Task: estimate the r2SCAN+rVV10 result for Ag3AsTe2S2 (C2).
Answer: total magnetic moment per atom 0.00 Bohr magnetons per atom

Q: What does r2SCAN meta-GGA give for SmCu2Si2 (I4/mmm)?
A: The formation energy per atom is -0.64 eV/atom.

Q: What does r2SCAN meta-GGA give for Sr24Sb8Po(BO2)(BO3)7 (Amm2)?
A: The calculated energy gap including spin-orbit interaction is 2.09 eV.

In the lab, TaSe2 (2H, P63/mmc) shows a density of 8.669 g/cm³.
Q: What does r2SCAN+rVV10 give for 2H-TaSe2 (non-spin-polarized)?
A: The density ρ is 8.50 g/cc, the atomisation energy per atom is 5.51 eV/atom and the D(EF) is 0.806 per eV per atom.

Task: estimate the r2SCAN meta-GGA result for ScSbTe3 (Pnma).
Answer: r2SCAN-calculated ε_inf 12.83

Task: estimate the r2SCAN meta-GGA result for LuBiS3 (Pnma).
Answer: shear modulus of elasticity 26 GPa and Young's modulus (Y) 64 GPa

Q: What does r2SCAN meta-GGA give for K2Ti2O5 (C2/m)?
A: The density ρ is 3.01 g/cc, the energy above the lowest-energy combination of other phases is 0 meV/atom and the atomisation energy per atom is 5.72 eV/atom.

Task: estimate the r2SCAN+rVV10 result for NbOBr2Cl (P-421m).
Answer: density ρ 4.01 g/cc, energy above the lowest-energy combination of other phases 2 meV/atom and atomisation energy per atom 4.48 eV/atom

Q: What does the study of a defect (r2SCAN+rVV10, against HSE06's band edges) give for a Cr-on-Ga substitution in ordered In0.125Ga0.875Sb (F-43m)?
A: The ΔEf of the defect at midgap under optimal growth conditions for its formation is 1.27 eV and the E_form (lowest-energy defect site, midgap EF, growth conditions favouring the defect) is 1.27 eV.

Task: estimate the r2SCAN meta-GGA result for the (110) face of Co4Ga3Ge (Im-3m) (non-spin-polarized).
Answer: E_surf 1.14 J m-2

Task: estimate the DFT (PBEsol) result for Sr16Ge7O28(CO4) (P1) (compare: mixture).
Answer: PBEsol band gap 3.33 eV

Q: What does learned potential, on a structure that it relaxed and DFT didn't give for the (110) face of Heusler Co2ZrAl (slab: large)?
A: The machine-learning force field (MLFF) adsorption energy ΔE_ads of C at a geometry relaxed only with the MLFF is 0.978 eV, the CH3 adsorption energy from a machine learning potential (structure relaxed with that potential, not DFT) is 0.15 eV and the adsorption energy difference (C minus CH3) from a machine-learning interatomic potential at its own optimized geometry without DFT reoptimization is 0.83 eV.

Task: estimate the r2SCAN+rVV10 result for LiZnPS4 (I-4).
Answer: single-particle level of the hole polaron measured from the VBM 0.72 eV and hole self-trapping energy 0.04 eV

Task: estimate the HSE06 hybrid DFT result for GeAs4Se8 (F-43m).
Answer: calculated band gap 0.89 eV

Q: What does HSEsol give for Pb7MgGa16Te16Se16 (C2)?
A: The calculated band gap is 1.81 eV.

Q: What does HSE06 hybrid DFT give for Ba2LuSbO6 (Fm-3m)?
A: The formation energy per atom is -2.75 eV/atom.